Simulation summary

* Si(111) covered by 1 ML H (one per top Si atom), etch step (*Si)GeBr3 + H(g) → *Si• + GeHBr3(g) (H• breaking the last Ge-Si back bond, from the Ge side), in-plane supercell area: 1.15 nm2: r2SCAN+rVV10 (remark: this method missed its lab check on barriers; its electronic state is in doubt; semilocal DFT tends to lower or remove radicals' barriers; the saddle covers only a later part of the step; the saddle covers only part of the step) reverse barrier (from the adsorbed products) 0.74 eV
* near-interface Si dangling bond (back bonds: 2 N, 1 O) in Si4O5N2 on Si(001), 1.9 Å into the amorphous Si4O5N2 from interface 1, total charge 0, reaction: Si-H + NH3 → Si-NH2 + H2: r2SCAN+rVV10 (remark: one path at one site in one model; a route with other bond changes is lower; an end point may not be fully relaxed; more than one step, with one saddle converged; not checked against measurements) reverse barrier 2.55 eV
* near-interfacial V_O in an amorphous Al2O3/InGaZnO4 bilayer, both layers amorphous, 1.4 Å into the amorphous Al2O3 from interface 2, total charge +2, reaction: H in the O vacancy + H on a nearby anion → the vacancy + H2: r2SCAN (remark: one path at one site in one model; the end differs between HSE06 and r2SCAN; not checked against measurements) reverse barrier 0.84 eV
* hydroxylated (101) surface of α-cristobalite SiO2 with 4.9 single silanol groups nm⁻², etch step F2(g) → F (near the surface, with no covalent bond to it) + F (on the site's own Si), with none of the surface's bonds parted, where F isn't free, but shares its unpaired electron with O, 2.1 Å away (the first reaction of F2 near the Si-O back bond of (*O)3SiF), in-plane supercell area: 1.63 nm2: rev-vdW-DF2//r2SCAN+rVV10 (remark: r2SCAN+rVV10 missed its lab check on barriers; a lower path may exist; a spin crossing wasn't calculated; another bond may react more easily; its electronic state is in doubt) reverse barrier 0.38 eV
* H-covered (0001) surface of GaN, reaction InCH3(g) + H* → InH(CH3)* (insertion in a surface bond) at a surface Ga atom, 0.75 ML H coverage, 1.05 nm² surface cell: rev-vdW-DF2//r2SCAN+rVV10 (remark: not checked against measurements; other bonds change too) reverse barrier 1.38 eV
* silicon dangling bond back-bonded to three carbon atoms near the interface of Al2O3 with the (0001) face of 4H-SiC, 0.9 Å into the 4H-SiC from interface 1, the Si face, (0001), of 4H-SiC against Al2O3, total charge +1, reaction: among the atoms of Si-H + H in a bond of the channel, a step that breaks C-H, Si-H and Al-O and forms O-H: HISS (remark: one path at one site in one model; a more direct path may be much lower; an end point may not be fully relaxed; more than one step, with one saddle converged; the path dips below its end; not checked against measurements) reverse barrier 1.78 eV
* bare monoclinic HfO2(-111), etch step Cl2(g) → Cl (on 1 Hf and 1 O) + Cl (on 1 Hf) (Cl2 breaking its Cl-Cl bond), 1.31 nm² cell: RPBE//r2SCAN+rVV10 (remark: not checked against measurements; a higher saddle may lie on the way; the saddle covers only a later part of the step; the saddle covers only part of the step) reverse barrier 0.30 eV
* an N dangling bond (backed by two Si and one Ga) near the interface of Si3N4 on the polar faces of Al0.25Ga0.75N, 1.1 Å into the amorphous Si3N4 from interface 1, the metal face, (0001), of Al0.25Ga0.75N against Si3N4, total charge 0, reaction: N-H + H′2 → N-H′ + HH′: HISS (remark: one path at one site in one model; an end point may not be fully relaxed; more than one step, with one saddle converged; not checked against measurements) reverse barrier 2.08 eV
* N(Si)2 dangling-bond defect near the Si(001)/Si3N4 interface, 3.1 Å into the amorphous Si3N4 from interface 1, total charge 0, reaction: N• + H2 → N-H + H: RPBE (remark: one path at one site in one model; the products have a lower arrangement; not checked against measurements) reverse barrier 0.34 eV
* Ga dangling bond back-bonded to three N atoms near the Al2O3/Al0.25Ga0.75N(0001) interface, 0.9 Å into the Al0.25Ga0.75N from interface 1, the Ga face, (0001), of Al0.25Ga0.75N against Al2O3, total charge 0, reaction: Ga• + HF → Ga-F + H: HISS (remark: one path at one site in one model; the released atom ends up bonded, not free; not checked against measurements) reverse barrier 0.70 eV
* Si0.5Ge0.5(100)-(2×1), with one Cl on each dimer atom, etch step (*Ge)SiCl3 → *GeCl + SiCl2(g) (SiCl2 leaving; once the site has reacted with 2 Cl2), at the Si that starts bonded to Cl at 2.07, Cl at 2.07, Cl at 2.08, Cl at 2.69 and Ge at 2.55 Å, whose 2.07 Å bond breaks, whose 2.55 Å bond breaks, 1.22 nm² cell: rev-vdW-DF2//r2SCAN+rVV10 (remark: r2SCAN+rVV10 missed its lab check on barriers; includes the strain of a crowded layer; may include the relief of strain in an etched pit; one random arrangement of the alloy; other bonds change too) reverse barrier (from the adsorbed products) 0.31 eV
* dangling bond of N3≡Ga• type near the Si3N4 interface with both polar faces of GaN, 0.6 Å into the GaN from interface 1, the Ga face, (0001), of GaN against Si3N4, total charge 0, reaction: Ga• + H2 → Ga-H + H: HISS (remark: one path at one site in one model; a route with other bond changes is lower; the released atom ends up bonded, not free; an end point may not be fully relaxed; more than one step, with one saddle converged; not checked against measurements) reverse barrier 0.36 eV
* H-terminated Si0.75Ge0.25(001)-(2×1) apart from the reaction site, pseudomorphically strained to Si (−1.0%), reaction Ge2H6(g) → GeH3* + GeH3* (dissociative adsorption; GeH3 goes to the Ge atom and GeH3 to the Si atom) at the two atoms of one dimer (bare Si and bare Ge), 2.36 nm² simulation cell: r2SCAN+rVV10 (remark: this method missed its lab check on barriers; one random arrangement of the alloy; other bonds change too; the product isn't quite the equation's) reverse barrier 1.27 eV
* fluorinated α-Al2O3(0001), θ(F) = 15.3 nm⁻², ligand transfer F* + Ga(CH3)3 → CH3* + GaF(CH3)2, which hands CH3 to a top Al atom (originally bonded to 3 O and 3 F), in-plane supercell area: 1.37 nm2: ωB97M-V//r2SCAN+rVV10 (remark: r2SCAN+rVV10 missed its lab check on barriers; other bonds change too) reverse barrier (from the adsorbed products) 0.45 eV, overall barrier (largest rise from any state to a later one, desorption included) 2.00 eV
* a regular O atom near the interface of amorphous SiO2 on amorphous InGaZnO4, 5.6 Å into the amorphous SiO2 from interface 1, total charge +1, reaction: O-H → H on another O, sought towards the channel's middle: HISS (remark: one path at one site in one model; the products have a lower arrangement; not checked against measurements) reverse barrier 0.73 eV, reaction energy (final less initial state) -0.25 eV
* undercoordinated Si atom with three Si neighbours near the interface of a HfO2/SiO2 stack on Si(001), 0.4 Å into the Si from interface 1, the upper (001) face of Si against SiO2, total charge +1, reaction: Si-H → bare Si + H in a nearby bond: r2SCAN (remark: one path at one site in one model; the products have a lower arrangement; the same calculation in HSE06 missed its lab check) reverse barrier 0.57 eV